Calculated properties

We ran DFT (PBEsol) on La4Ti3O12 in R-3, rhombohedral (remark: without LO-TO splitting) and found that its highest optical phonon frequency at Γ is 747 cm⁻¹.
When Al2Se5 in C2/m, monoclinic is calculated with DFT-LDA (remark: without LO-TO splitting), the highest optical phonon frequency at Γ is 448 cm⁻¹.